Relaxed structures from a DFT study of a Ga vacancy near the interface of pseudomorphic Al0.5Ga0.5N on GaN(0001)

They can include metastable forms and reference structures, such as a clean host or a free molecule. Learned potentials proposed many of the starting structures, and made any amorphous part.

A periodic cell (Al40Ga119N160, charge -2, net moment 1 μB), relaxed in r2SCAN:
319
Lattice="12.7344 0 0 0 11.0283 0 0 0 25.6158" pbc="T T T"
N 3.178 1.838 0.671
N 6.367 1.84 0.722
N 9.544 1.839 0.674
N 12.731 1.841 0.712
N 1.588 4.6 0.669
N 4.776 4.597 0.722
N 7.954 4.594 0.681
N 11.139 4.598 0.719
N 3.182 7.353 0.718
N 6.363 7.351 0.679
N 9.55 7.354 0.725
N 12.73 7.351 0.672
N 1.59 10.11 0.712
N 4.774 10.108 0.669
N 7.958 10.111 0.724
N 11.136 10.108 0.667
Ga 4.765 0.914 1.34
Ga 11.135 0.916 1.345
Ga 3.171 3.675 1.34
Ga 7.952 6.43 1.349
Ga 6.357 9.189 1.347
Ga 12.725 9.19 1.345
Ga 1.588 0.92 1.359
Ga 7.963 0.924 1.362
Ga 0.004 3.681 1.357
Ga 6.368 3.679 1.361
Ga 9.546 3.672 1.351
Ga 1.582 6.434 1.35
Ga 4.775 6.438 1.361
Ga 11.149 6.437 1.363
Ga 3.185 9.196 1.356
Ga 9.557 9.196 1.36
N 1.582 0.918 3.289
N 4.769 0.914 3.284
N 7.955 0.921 3.306
N 11.133 0.913 3.278
N 0.002 3.69 3.285
N 3.173 3.68 3.284
N 6.363 3.674 3.309
N 9.548 3.673 3.301
N 1.587 6.442 3.298
N 4.773 6.431 3.306
N 7.954 6.428 3.3
N 11.142 6.437 3.305
N 3.192 9.192 3.284
N 6.364 9.187 3.298
N 9.547 9.191 3.304
N 12.722 9.193 3.277
Ga 3.153 1.826 3.922
Ga 6.354 1.83 3.946
Ga 1.583 4.6 3.945
Ga 4.761 4.59 3.946
Ga 7.959 4.589 3.948
Ga 6.363 7.35 3.945
Ga 9.551 7.353 3.944
Ga 4.765 10.107 3.944
Ga 7.956 10.109 3.943
Ga 11.149 10.116 3.946
Ga -0.001 1.839 3.988
Ga 9.562 1.831 3.957
Ga 11.15 4.592 3.954
Ga 3.177 7.366 3.954
Ga 12.733 7.371 3.958
Ga 1.587 10.114 3.991
N 12.605 1.932 5.838
N 3.372 1.95 5.817
N 1.606 9.968 5.84
N 6.36 1.826 5.9
N 9.523 1.828 5.903
N 1.581 4.612 5.895
N 4.777 4.592 5.9
N 7.951 4.59 5.901
N 11.118 4.626 5.901
N 3.204 7.327 5.901
N 6.369 7.346 5.898
N 12.71 7.347 5.904
N 9.536 7.362 5.897
N 4.781 10.095 5.895
N 7.952 10.104 5.898
N 11.136 10.111 5.893
Ga 7.956 0.914 6.533
Ga 11.196 0.934 6.519
Ga 12.728 3.649 6.521
Ga 6.358 3.664 6.529
Ga 9.559 3.666 6.521
Ga 4.774 6.427 6.534
Ga 7.959 6.43 6.529
Ga 11.134 6.443 6.533
Ga 1.582 6.452 6.522
Ga 0.04 9.237 6.518
Ga 3.147 9.206 6.522
Ga 6.363 9.184 6.531
Ga 9.559 9.202 6.529
Ga 4.765 0.882 6.553
Ga 3.149 3.696 6.55
N 4.781 0.916 8.498
N 7.955 0.918 8.496
N 11.137 0.922 8.488
N 3.183 3.687 8.497
N 6.365 3.674 8.493
N 9.547 3.676 8.487
N 12.726 3.691 8.492
N 1.589 6.437 8.489
N 4.779 6.431 8.497
N 7.957 6.433 8.49
N 11.134 6.439 8.498
N 3.19 9.182 8.493
N 6.367 9.19 8.492
N 9.548 9.194 8.493
N 12.731 9.191 8.489
N 1.602 0.929 8.679
Ga 0.033 1.825 9.075
Ga 3.156 1.826 9.103
Ga 6.362 1.833 9.121
Ga 9.561 1.835 9.108
Ga 1.582 4.595 9.113
Ga 4.77 4.593 9.121
Ga 7.96 4.593 9.112
Ga 11.144 4.595 9.112
Ga 0 7.366 9.107
Ga 3.178 7.357 9.113
Ga 6.366 7.354 9.116
Ga 9.55 7.357 9.117
Ga 4.763 10.107 9.118
Ga 7.958 10.11 9.118
Ga 11.156 10.12 9.107
Ga 1.593 10.15 9.075
N 6.369 1.838 11.087
N 9.546 1.841 11.077
N 3.214 1.858 11.105
N 12.707 1.853 11.098
N 1.592 4.599 11.082
N 4.777 4.599 11.087
N 7.959 4.598 11.077
N 11.132 4.6 11.084
N 3.183 7.346 11.085
N 6.37 7.356 11.08
N 9.543 7.355 11.085
N 12.731 7.351 11.078
N 1.589 10.082 11.099
N 4.778 10.111 11.084
N 7.955 10.109 11.086
N 11.142 10.112 11.079
Ga 1.591 0.922 11.629
Ga 4.773 0.922 11.716
Ga 7.961 0.922 11.7
Ga 11.143 0.924 11.707
Ga 3.182 3.678 11.715
Ga 6.367 3.677 11.701
Ga 9.549 3.675 11.707
Ga 12.73 3.676 11.698
Ga 1.587 6.434 11.707
Ga 4.775 6.436 11.701
Ga 7.956 6.433 11.711
Ga 11.142 6.436 11.697
Ga 0.001 9.191 11.707
Ga 3.177 9.191 11.7
Ga 6.362 9.192 11.712
Ga 9.555 9.196 11.699
N 1.622 0.94 13.639
N 4.749 0.899 13.695
N 7.99 0.939 13.664
N 11.105 0.901 13.691
N 0.029 3.703 13.667
N 3.151 3.667 13.694
N 6.398 3.696 13.664
N 9.517 3.659 13.686
N 1.559 6.42 13.687
N 7.926 6.416 13.687
N 4.808 6.454 13.664
N 11.171 6.454 13.662
N 3.219 9.208 13.668
N 6.337 9.172 13.688
N 9.579 9.21 13.663
N 12.697 9.172 13.691
Al 3.177 1.837 14.242
Ga 0.006 1.837 14.25
Ga 6.367 1.839 14.271
Al 9.551 1.839 14.258
Al 1.59 4.6 14.258
Ga 4.775 4.598 14.271
Al 7.958 4.596 14.258
Ga 11.142 4.598 14.267
Ga 3.183 7.356 14.268
Al 6.366 7.354 14.259
Ga 9.551 7.355 14.268
Al 12.732 7.356 14.257
Ga 1.591 10.12 14.25
Al 4.775 10.11 14.26
Ga 7.959 10.112 14.269
Al 11.141 10.112 14.257
N 3.149 1.82 16.151
N 9.515 1.821 16.16
N 0.028 1.857 16.227
N 6.396 1.858 16.237
N 1.557 4.579 16.16
N 4.805 4.614 16.236
N 7.924 4.578 16.159
N 11.169 4.615 16.234
N 6.333 7.335 16.16
N 12.699 7.333 16.159
N 3.212 7.37 16.235
N 9.578 7.371 16.234
N 1.62 10.129 16.227
N 4.742 10.091 16.161
N 7.987 10.128 16.235
N 11.106 10.091 16.159
Al 1.593 0.923 16.784
Ga 4.764 0.917 16.792
Al 7.962 0.923 16.794
Ga 11.135 0.917 16.791
Al 0.002 3.678 16.787
Ga 3.174 3.671 16.792
Al 6.37 3.68 16.794
Ga 9.541 3.673 16.797
Ga 1.582 6.43 16.796
Al 4.777 6.437 16.793
Ga 7.95 6.43 16.797
Al 11.145 6.437 16.792
Al 3.184 9.195 16.788
Ga 6.358 9.188 16.798
Al 9.553 9.195 16.793
Ga 12.727 9.189 16.791
N 1.625 0.941 18.683
N 7.992 0.941 18.689
N 0.032 3.698 18.685
N 6.401 3.698 18.69
N 4.809 6.455 18.689
N 11.175 6.455 18.688
N 3.216 9.212 18.686
N 9.583 9.212 18.689
N 4.741 0.902 18.757
N 11.108 0.902 18.756
N 3.15 3.659 18.756
N 9.516 3.659 18.759
N 1.557 6.416 18.759
N 7.925 6.416 18.76
N 6.333 9.172 18.76
N 12.7 9.173 18.756
Ga 0.006 1.844 19.324
Al 3.177 1.837 19.323
Ga 6.372 1.844 19.327
Al 9.545 1.837 19.326
Al 1.585 4.594 19.324
Ga 4.78 4.601 19.327
Al 7.953 4.594 19.328
Ga 11.148 4.601 19.326
Ga 3.189 7.359 19.326
Al 6.361 7.351 19.328
Ga 9.556 7.358 19.328
Al 12.728 7.352 19.325
Ga 1.597 10.116 19.323
Al 4.768 10.108 19.325
Ga 7.965 10.115 19.328
Al 11.136 10.108 19.324
N 3.146 1.819 21.215
N 9.512 1.819 21.217
N 1.554 4.575 21.215
N 7.921 4.576 21.219
N 6.33 7.332 21.219
N 12.695 7.333 21.215
N 4.738 10.09 21.216
N 11.104 10.09 21.215
N 0.029 1.858 21.284
N 6.396 1.858 21.288
N 4.805 4.615 21.288
N 11.171 4.615 21.287
N 3.213 7.372 21.286
N 9.579 7.372 21.288
N 1.621 10.129 21.284
N 7.988 10.129 21.288
Al 1.594 0.923 21.859
Ga 4.763 0.915 21.861
Al 7.961 0.923 21.863
Ga 11.131 0.915 21.86
Al 0.002 3.68 21.86
Ga 3.172 3.672 21.861
Al 6.369 3.68 21.864
Ga 9.539 3.672 21.863
Ga 1.58 6.43 21.859
Al 4.777 6.437 21.863
Ga 7.948 6.429 21.865
Al 11.145 6.437 21.862
Al 3.185 9.194 21.86
Ga 6.356 9.186 21.862
Al 9.553 9.194 21.862
Ga 12.723 9.186 21.859
N 1.625 0.942 23.747
N 0.033 3.7 23.749
N 3.218 9.212 23.749
N 4.738 0.901 23.814
N 7.992 0.941 23.753
N 11.104 0.901 23.811
N 3.147 3.658 23.814
N 6.401 3.698 23.754
N 9.513 3.658 23.815
N 1.554 6.416 23.811
N 7.922 6.414 23.819
N 4.81 6.455 23.753
N 11.175 6.456 23.752
N 6.331 9.17 23.816
N 9.583 9.211 23.752
N 12.697 9.171 23.811
Ga 0.003 1.843 24.391
Al 3.176 1.837 24.399
Ga 6.37 1.842 24.395
Al 9.545 1.837 24.401
Al 1.585 4.596 24.398
Ga 4.778 4.599 24.395
Al 7.954 4.593 24.405
Ga 11.145 4.6 24.395
Ga 3.185 7.356 24.393
Al 6.361 7.351 24.403
Ga 9.555 7.357 24.397
Al 12.729 7.352 24.399
Ga 1.594 10.114 24.391
Al 4.77 10.108 24.398
Ga 7.962 10.113 24.396
Al 11.136 10.109 24.397

A periodic cell (Al40Ga119N160, charge -2, net moment 1 μB), relaxed in r2SCAN:
319
Lattice="12.7344 0 0 0 11.0283 0 0 0 25.6158" pbc="T T T"
N 0.003 1.839 0.719
N 3.184 1.839 0.668
N 6.371 1.84 0.721
N 9.549 1.837 0.678
N 1.59 4.599 0.67
N 4.78 4.598 0.721
N 7.958 4.593 0.683
N 11.144 4.596 0.724
N 12.733 7.35 0.674
N 3.186 7.352 0.719
N 6.366 7.351 0.68
N 9.553 7.352 0.727
N 1.594 10.109 0.713
N 4.776 10.108 0.669
N 7.961 10.11 0.726
N 11.138 10.107 0.67
Ga 4.768 0.915 1.347
Ga 11.139 0.913 1.341
Ga 3.177 3.674 1.347
Ga 6.358 9.189 1.35
Ga 12.73 9.188 1.346
Ga 1.604 0.92 1.361
Ga 7.963 0.923 1.363
Ga 0.011 3.681 1.354
Ga 6.37 3.678 1.365
Ga 9.547 3.671 1.351
Ga 1.588 6.433 1.352
Ga 4.778 6.436 1.365
Ga 7.953 6.429 1.351
Ga 11.152 6.437 1.363
Ga 3.19 9.195 1.359
Ga 9.558 9.194 1.361
N 1.602 0.917 3.29
N 4.778 0.912 3.28
N 7.963 0.92 3.308
N 11.142 0.912 3.285
N 0.008 3.681 3.293
N 3.179 3.686 3.28
N 6.367 3.674 3.31
N 9.553 3.671 3.303
N 1.59 6.441 3.3
N 4.777 6.436 3.307
N 7.957 6.428 3.302
N 11.146 6.431 3.308
N 3.193 9.194 3.287
N 6.368 9.188 3.299
N 9.55 9.188 3.307
N 12.723 9.189 3.279
Ga 0.027 1.824 3.922
Ga 1.6 4.599 3.947
Ga 11.153 4.588 3.948
Ga 9.553 7.348 3.944
Ga 6.364 7.353 3.949
Ga 4.768 10.116 3.948
Ga 7.957 10.108 3.945
Ga 11.152 10.107 3.946
Ga 3.182 1.839 3.993
Ga 6.353 1.83 3.956
Ga 9.561 1.83 3.951
Ga 4.764 4.591 3.956
Ga 7.958 4.588 3.95
Ga 0.004 7.366 3.959
Ga 3.183 7.369 3.956
Ga 1.591 10.114 3.99
N 3.31 1.931 5.842
N 12.545 1.947 5.817
N 1.573 9.966 5.841
N 6.391 1.828 5.903
N 9.553 1.826 5.903
N 1.601 4.611 5.897
N 4.798 4.627 5.903
N 7.965 4.59 5.903
N 11.141 4.59 5.902
N 3.204 7.348 5.904
N 9.546 7.345 5.899
N 12.712 7.327 5.905
N 6.379 7.362 5.901
N 4.779 10.11 5.895
N 7.961 10.103 5.9
N 11.133 10.094 5.897
Ga 4.719 0.933 6.521
Ga 7.958 0.913 6.535
Ga 3.188 3.648 6.523
Ga 6.356 3.665 6.523
Ga 9.558 3.663 6.531
Ga 4.78 6.442 6.535
Ga 7.956 6.429 6.531
Ga 11.141 6.426 6.536
Ga 1.599 6.451 6.524
Ga 0.031 9.207 6.525
Ga 3.141 9.236 6.52
Ga 6.355 9.201 6.531
Ga 9.551 9.183 6.533
Ga 11.15 0.884 6.554
Ga 0.034 3.692 6.552
N 4.777 0.921 8.49
N 7.958 0.917 8.498
N 11.133 0.915 8.5
N 3.188 3.69 8.492
N 6.367 3.675 8.492
N 9.549 3.673 8.493
N 12.731 3.686 8.501
N 1.591 6.436 8.491
N 4.779 6.438 8.5
N 7.957 6.432 8.492
N 11.135 6.43 8.499
N 3.183 9.19 8.493
N 6.365 9.193 8.493
N 9.547 9.189 8.496
N 12.724 9.181 8.493
N 1.577 0.928 8.68
Ga 0.024 1.824 9.107
Ga 3.146 1.825 9.074
Ga 6.353 1.833 9.112
Ga 9.552 1.834 9.12
Ga 1.6 4.594 9.115
Ga 4.769 4.594 9.114
Ga 7.956 4.592 9.114
Ga 11.143 4.592 9.122
Ga 0.002 7.358 9.112
Ga 3.179 7.364 9.111
Ga 6.365 7.358 9.117
Ga 9.548 7.352 9.121
Ga 1.585 10.149 9.078
Ga 4.76 10.119 9.109
Ga 7.954 10.109 9.12
Ga 11.153 10.107 9.12
N 6.367 1.837 11.085
N 9.545 1.84 11.084
N 3.207 1.856 11.095
N 12.7 1.854 11.113
N 1.591 4.598 11.084
N 4.777 4.599 11.086
N 7.96 4.598 11.079
N 11.133 4.598 11.089
N 3.182 7.348 11.085
N 12.73 7.348 11.081
N 6.37 7.356 11.082
N 9.544 7.353 11.088
N 1.585 10.081 11.101
N 4.776 10.111 11.081
N 7.954 10.108 11.088
N 11.14 10.11 11.086
Ga 1.591 0.921 11.631
Ga 4.768 0.923 11.709
Ga 7.956 0.921 11.702
Ga 11.137 0.921 11.719
Ga 3.183 3.673 11.71
Ga 6.365 3.676 11.699
Ga 9.547 3.674 11.713
Ga 12.731 3.679 11.707
Ga 1.589 6.433 11.709
Ga 4.774 6.435 11.699
Ga 7.954 6.432 11.713
Ga 11.142 6.435 11.703
Ga 0.001 9.188 11.712
Ga 3.177 9.192 11.699
Ga 6.359 9.193 11.711
Ga 9.551 9.194 11.704
N 1.621 0.939 13.641
N 4.747 0.9 13.692
N 7.989 0.938 13.666
N 11.104 0.899 13.697
N 0.029 3.703 13.673
N 3.151 3.666 13.693
N 6.398 3.695 13.664
N 9.517 3.658 13.69
N 1.559 6.419 13.689
N 7.926 6.415 13.688
N 4.807 6.453 13.664
N 11.17 6.453 13.666
N 3.218 9.207 13.668
N 6.336 9.172 13.689
N 9.578 9.208 13.666
N 12.696 9.17 13.694
Al 3.177 1.837 14.242
Ga 0.006 1.836 14.254
Ga 6.365 1.839 14.27
Al 9.549 1.838 14.262
Al 1.592 4.599 14.26
Ga 4.774 4.597 14.269
Al 7.957 4.595 14.26
Ga 11.142 4.597 14.272
Ga 3.183 7.356 14.269
Al 6.366 7.353 14.259
Ga 9.55 7.354 14.271
Al 12.733 7.354 14.26
Ga 1.591 10.119 14.252
Al 4.774 10.111 14.259
Ga 7.958 10.111 14.271
Al 11.141 10.109 14.262
N 3.149 1.82 16.152
N 9.515 1.821 16.163
N 0.028 1.856 16.23
N 6.396 1.857 16.237
N 1.558 4.578 16.162
N 4.806 4.614 16.236
N 7.925 4.577 16.161
N 11.169 4.614 16.238
N 6.334 7.334 16.16
N 12.7 7.332 16.162
N 3.213 7.369 16.236
N 9.578 7.37 16.237
N 1.62 10.128 16.229
N 4.743 10.091 16.161
N 7.987 10.128 16.237
N 11.107 10.09 16.163
Al 1.594 0.922 16.786
Ga 4.764 0.917 16.793
Al 7.961 0.923 16.795
Ga 11.136 0.917 16.794
Al 0.003 3.678 16.79
Ga 3.175 3.671 16.793
Al 6.37 3.68 16.794
Ga 9.541 3.673 16.8
Ga 1.583 6.43 16.798
Al 4.778 6.436 16.794
Ga 7.95 6.429 16.799
Al 11.145 6.437 16.795
Al 3.185 9.194 16.789
Ga 6.358 9.187 16.799
Al 9.553 9.194 16.796
Ga 12.728 9.188 16.793
N 1.626 0.941 18.685
N 7.993 0.94 18.691
N 0.034 3.697 18.688
N 6.402 3.698 18.691
N 4.81 6.455 18.69
N 11.176 6.454 18.691
N 3.218 9.212 18.687
N 9.584 9.211 18.692
N 4.742 0.902 18.758
N 11.109 0.901 18.759
N 3.151 3.658 18.758
N 9.517 3.658 18.762
N 1.559 6.416 18.761
N 7.926 6.415 18.761
N 6.335 9.172 18.761
N 12.701 9.172 18.758
Ga 0.007 1.843 19.326
Al 3.178 1.836 19.325
Ga 6.373 1.843 19.329
Al 9.546 1.836 19.328
Al 1.587 4.593 19.326
Ga 4.782 4.6 19.328
Al 7.954 4.593 19.33
Ga 11.15 4.6 19.329
Ga 3.19 7.358 19.327
Al 6.362 7.35 19.329
Ga 9.557 7.357 19.331
Al 12.729 7.351 19.327
Ga 1.599 10.115 19.325
Al 4.77 10.108 19.326
Ga 7.965 10.114 19.33
Al 11.138 10.108 19.327
N 3.148 1.818 21.216
N 9.514 1.818 21.219
N 1.556 4.575 21.217
N 7.923 4.575 21.221
N 6.332 7.332 21.22
N 12.698 7.332 21.218
N 4.74 10.089 21.217
N 11.106 10.089 21.218
N 0.031 1.857 21.287
N 6.399 1.857 21.289
N 4.807 4.614 21.288
N 11.173 4.614 21.29
N 3.215 7.371 21.287
N 9.581 7.371 21.291
N 1.623 10.128 21.286
N 7.99 10.128 21.29
Al 1.596 0.922 21.861
Ga 4.766 0.915 21.861
Al 7.963 0.922 21.865
Ga 11.133 0.915 21.863
Al 0.004 3.679 21.863
Ga 3.174 3.672 21.862
Al 6.372 3.68 21.865
Ga 9.541 3.671 21.865
Ga 1.583 6.429 21.861
Al 4.78 6.437 21.864
Ga 7.949 6.428 21.867
Al 11.147 6.436 21.864
Al 3.188 9.194 21.861
Ga 6.358 9.185 21.864
Al 9.555 9.193 21.864
Ga 12.725 9.186 21.861
N 1.629 0.941 23.749
N 3.22 9.211 23.75
N 4.742 0.9 23.813
N 7.996 0.94 23.755
N 11.108 0.9 23.815
N 0.036 3.698 23.752
N 3.15 3.658 23.814
N 6.404 3.698 23.754
N 9.516 3.656 23.819
N 1.557 6.415 23.813
N 7.925 6.413 23.821
N 4.812 6.455 23.753
N 11.178 6.454 23.755
N 6.334 9.17 23.816
N 9.586 9.21 23.754
N 12.699 9.17 23.814
Ga 0.007 1.841 24.394
Al 3.181 1.837 24.399
Ga 6.373 1.842 24.396
Al 9.548 1.836 24.403
Al 1.589 4.596 24.399
Ga 4.781 4.599 24.397
Al 7.956 4.593 24.407
Ga 11.148 4.599 24.397
Ga 3.189 7.356 24.395
Al 6.364 7.351 24.405
Ga 9.557 7.355 24.399
Al 12.732 7.351 24.401
Ga 1.598 10.113 24.393
Al 4.772 10.108 24.399
Ga 7.964 10.113 24.398
Al 11.139 10.107 24.399

A periodic cell (Al40Ga119N160, charge -1), relaxed in r2SCAN:
319
Lattice="12.7344 0 0 0 11.0283 0 0 0 25.6158" pbc="T T T"
N 11.139 10.094 0.646
N 3.178 1.841 0.681
N 6.373 1.845 0.731
N 0.005 1.852 0.704
N 9.546 1.851 0.663
N 1.591 4.605 0.667
N 4.777 4.604 0.722
N 7.95 4.603 0.673
N 11.145 4.615 0.705
N 0.004 7.358 0.667
N 3.184 7.362 0.722
N 6.364 7.36 0.682
N 9.547 7.36 0.718
N 1.594 10.126 0.722
N 4.775 10.113 0.674
N 7.961 10.125 0.732
Ga 4.766 0.919 1.344
Ga 11.142 0.903 1.27
Ga 0.004 3.695 1.332
Ga 3.175 3.68 1.342
Ga 9.549 3.694 1.315
Ga 1.588 6.437 1.344
Ga 7.951 6.437 1.339
Ga 11.152 6.455 1.342
Ga 0 9.193 1.336
Ga 6.357 9.197 1.344
Ga 9.558 9.199 1.345
Ga 1.59 0.934 1.376
Ga 7.973 0.938 1.359
Ga 6.367 3.687 1.355
Ga 4.775 6.444 1.358
Ga 3.186 9.204 1.359
N 11.139 0.871 3.193
N 4.779 0.917 3.284
N 7.997 0.949 3.339
N 1.556 0.95 3.331
N 3.175 3.69 3.279
N 6.365 3.681 3.308
N 9.56 3.705 3.265
N 12.72 3.7 3.277
N 1.589 6.438 3.298
N 4.775 6.442 3.305
N 7.956 6.432 3.298
N 11.145 6.467 3.286
N 3.187 9.205 3.293
N 6.373 9.199 3.303
N 9.547 9.194 3.3
N 12.732 9.194 3.274
Ga 6.359 1.84 3.932
Ga 12.663 1.846 3.874
Ga 9.638 1.861 3.857
Ga 1.589 4.592 3.932
Ga 7.962 4.59 3.929
Ga 11.146 4.64 3.929
Ga 0.01 7.373 3.946
Ga 3.178 7.371 3.95
Ga 6.364 7.355 3.936
Ga 9.548 7.357 3.931
Ga 4.766 10.118 3.942
Ga 7.966 10.12 3.922
Ga 11.155 10.098 3.916
Ga 3.172 1.848 3.99
Ga 4.758 4.596 3.95
Ga 1.585 10.129 4.003
N 10.246 2.071 5.725
N 11.931 2.101 5.705
N 3.308 1.922 5.839
N 6.417 1.842 5.89
N 1.558 4.554 5.889
N 4.792 4.614 5.901
N 7.983 4.561 5.892
N 11.134 4.751 5.88
N 0.004 7.333 5.894
N 3.195 7.328 5.9
N 6.38 7.341 5.894
N 9.524 7.364 5.891
N 1.583 10.005 5.858
N 11.147 10.019 5.883
N 4.786 10.1 5.897
N 7.971 10.096 5.894
Ga 4.676 0.914 6.527
Ga 3.174 3.632 6.524
Ga 6.36 3.677 6.53
Ga 12.653 3.743 6.529
Ga 9.633 3.76 6.521
Ga 1.594 6.416 6.517
Ga 4.772 6.429 6.532
Ga 7.961 6.416 6.526
Ga 11.143 6.514 6.546
Ga 0.08 9.17 6.528
Ga 3.132 9.223 6.518
Ga 6.335 9.157 6.534
Ga 9.549 9.163 6.549
Ga 7.739 0.775 6.634
Ga 11.249 0.671 6.699
N 4.783 0.911 8.487
N 7.963 0.908 8.507
N 3.185 3.68 8.489
N 6.368 3.67 8.49
N 9.556 3.666 8.473
N 12.713 3.671 8.478
N 1.59 6.42 8.483
N 4.779 6.431 8.495
N 7.959 6.421 8.486
N 11.136 6.439 8.507
N 3.184 9.181 8.491
N 6.373 9.185 8.491
N 9.55 9.18 8.506
N 12.73 9.17 8.498
N 1.572 0.922 8.646
N 11.144 0.872 8.567
Ga 0.041 1.825 9.134
Ga 3.139 1.816 9.076
Ga 6.334 1.844 9.137
Ga 9.566 1.839 9.124
Ga 1.592 4.579 9.106
Ga 4.761 4.59 9.117
Ga 7.959 4.583 9.116
Ga 11.145 4.598 9.131
Ga 0.012 7.347 9.126
Ga 6.364 7.342 9.121
Ga 9.545 7.338 9.137
Ga 3.177 7.354 9.111
Ga 1.589 10.148 9.084
Ga 4.76 10.106 9.115
Ga 7.961 10.077 9.153
Ga 11.161 10.056 9.18
N 3.205 1.845 11.088
N 6.368 1.831 11.088
N 9.546 1.833 11.075
N 12.703 1.849 11.119
N 1.588 4.588 11.074
N 4.776 4.592 11.083
N 7.961 4.589 11.074
N 11.132 4.593 11.088
N 0 7.341 11.087
N 3.181 7.34 11.081
N 6.371 7.349 11.08
N 9.541 7.345 11.095
N 1.586 10.079 11.1
N 4.778 10.104 11.079
N 7.956 10.102 11.098
N 11.142 10.093 11.118
Ga 1.594 0.913 11.652
Ga 4.764 0.914 11.716
Ga 7.958 0.917 11.714
Ga 11.139 0.914 11.73
Ga 3.181 3.665 11.71
Ga 6.364 3.674 11.707
Ga 9.547 3.669 11.721
Ga 12.732 3.675 11.717
Ga 1.592 6.421 11.714
Ga 4.773 6.428 11.703
Ga 7.952 6.423 11.721
Ga 11.143 6.43 11.713
Ga 0.013 9.176 11.733
Ga 3.177 9.184 11.702
Ga 6.355 9.184 11.722
Ga 9.549 9.18 11.73
N 1.622 0.935 13.647
N 4.747 0.895 13.691
N 7.989 0.934 13.667
N 11.103 0.895 13.699
N 0.029 3.699 13.674
N 3.151 3.66 13.688
N 6.398 3.691 13.663
N 9.517 3.653 13.689
N 1.56 6.412 13.688
N 4.807 6.449 13.662
N 7.925 6.409 13.69
N 11.17 6.448 13.669
N 3.219 9.203 13.666
N 6.336 9.168 13.69
N 9.577 9.202 13.679
N 12.7 9.165 13.703
Al 3.178 1.834 14.25
Ga 0.006 1.833 14.264
Ga 6.364 1.835 14.277
Al 9.55 1.834 14.271
Al 1.593 4.594 14.266
Ga 4.773 4.593 14.273
Al 7.957 4.59 14.267
Ga 11.142 4.593 14.28
Al 0.001 7.348 14.268
Al 6.365 7.348 14.265
Ga 9.549 7.346 14.283
Ga 3.184 7.351 14.274
Ga 1.595 10.114 14.264
Al 4.774 10.106 14.265
Ga 7.956 10.107 14.282
Al 11.142 10.105 14.271
N 3.15 1.818 16.154
N 9.515 1.819 16.166
N 0.029 1.854 16.232
N 6.396 1.855 16.238
N 1.559 4.575 16.163
N 4.805 4.612 16.236
N 7.924 4.574 16.163
N 11.169 4.611 16.24
N 6.333 7.332 16.162
N 12.7 7.329 16.165
N 3.213 7.367 16.237
N 9.578 7.367 16.241
N 1.622 10.126 16.233
N 4.743 10.088 16.162
N 7.986 10.126 16.241
N 11.107 10.088 16.167
Al 1.596 0.921 16.792
Ga 4.764 0.914 16.799
Al 7.96 0.922 16.802
Ga 11.136 0.915 16.801
Al 0.004 3.676 16.795
Ga 3.175 3.669 16.798
Al 6.369 3.678 16.799
Ga 9.541 3.671 16.806
Ga 1.585 6.427 16.803
Al 4.778 6.434 16.798
Ga 7.948 6.427 16.805
Al 11.146 6.434 16.801
Al 3.186 9.192 16.795
Ga 6.356 9.185 16.805
Al 9.553 9.192 16.801
Ga 12.728 9.185 16.799
N 1.627 0.941 18.688
N 7.992 0.941 18.695
N 0.034 3.698 18.69
N 6.401 3.697 18.693
N 4.81 6.454 18.692
N 11.176 6.455 18.694
N 3.219 9.212 18.69
N 9.584 9.212 18.694
N 4.742 0.901 18.76
N 11.109 0.902 18.762
N 3.152 3.658 18.759
N 9.516 3.659 18.765
N 1.56 6.416 18.762
N 7.924 6.415 18.764
N 6.333 9.172 18.764
N 12.702 9.173 18.76
Ga 0.008 1.843 19.328
Al 3.179 1.837 19.328
Ga 6.372 1.844 19.332
Al 9.545 1.837 19.331
Al 1.588 4.594 19.327
Ga 4.781 4.601 19.332
Al 7.952 4.594 19.332
Ga 11.15 4.601 19.33
Ga 3.191 7.359 19.331
Al 6.361 7.351 19.332
Ga 9.556 7.357 19.331
Al 12.73 7.352 19.328
Ga 1.6 10.116 19.327
Al 4.769 10.109 19.331
Ga 7.964 10.115 19.332
Al 11.138 10.108 19.328
N 3.149 1.821 21.218
N 9.513 1.821 21.221
N 1.558 4.578 21.217
N 7.92 4.578 21.222
N 6.33 7.336 21.222
N 12.699 7.335 21.217
N 4.74 10.093 21.222
N 11.106 10.091 21.22
N 0.032 1.86 21.288
N 6.397 1.86 21.291
N 4.806 4.617 21.292
N 11.173 4.618 21.289
N 3.216 7.375 21.29
N 9.58 7.373 21.29
N 1.625 10.132 21.286
N 7.988 10.131 21.291
Al 1.598 0.925 21.859
Ga 4.765 0.918 21.866
Al 7.961 0.925 21.862
Ga 11.134 0.918 21.858
Al 0.005 3.683 21.857
Ga 3.174 3.673 21.863
Al 6.369 3.682 21.865
Ga 9.54 3.676 21.859
Ga 1.584 6.432 21.859
Al 4.779 6.44 21.865
Ga 7.947 6.432 21.863
Al 11.147 6.442 21.859
Al 3.188 9.197 21.864
Ga 6.357 9.189 21.865
Al 9.552 9.196 21.859
Ga 12.729 9.188 21.856
N 1.631 0.946 23.748
N 0.037 3.706 23.747
N 11.178 6.465 23.749
N 9.58 9.215 23.749
N 4.741 0.906 23.822
N 7.992 0.945 23.754
N 11.108 0.904 23.813
N 3.15 3.66 23.817
N 6.401 3.701 23.756
N 9.514 3.665 23.813
N 1.559 6.42 23.812
N 7.921 6.419 23.818
N 4.811 6.46 23.756
N 3.219 9.218 23.755
N 6.333 9.177 23.821
N 12.705 9.175 23.808
Ga 0.012 1.849 24.378
Al 3.178 1.841 24.404
Ga 6.372 1.846 24.397
Al 9.545 1.845 24.386
Al 1.59 4.602 24.393
Ga 4.779 4.604 24.393
Al 7.952 4.6 24.395
Ga 11.149 4.609 24.378
Al 0.001 7.357 24.392
Ga 3.188 7.362 24.393
Al 6.362 7.357 24.402
Ga 9.553 7.361 24.387
Ga 1.598 10.122 24.393
Al 4.771 10.113 24.4
Ga 7.963 10.12 24.395
Al 11.14 10.104 24.378
